[r²SCAN+rVV10] bare (111)-oriented platinum surface, surface Pt atom (bonded to H and 9 Pt; level with the adsorbate-free surface's top heavy atom; one of 4 alike) beside the adsorbed product of the step H2 → H* + H* (H2 dissociates at a bond to H), surface coverage 0.94 nm⁻² (remark: the program warned about the relaxation's electronic state; the product may have lower forms): Pt-H bond distance = 1.85 Å, shortest Pt-Pt bond distance = 2.73 Å, longest Pt–Pt bond = 2.88 Å